Computed values

## amorphous form of InGaZnO<sub>4</sub>, In atom (bonded to 6 O; 3.66 Å from the defect) at interstitial H (charge -1; as H on metal; nearest metals Zn at 1.6 Å, Zn at 1.7 Å, Ga at 2.5 Å, Ga at 2.8 Å and In at 3.5 Å)
HSE06 on r2SCAN geometries results
remark: such values missed their lab check, which had only other elements; a learned potential made the glass; usually not the lowest form at this charge; includes a lasting rearrangement of the glass
¹¹⁵In nuclear quadrupole coupling constant (C_Q): 151 MHz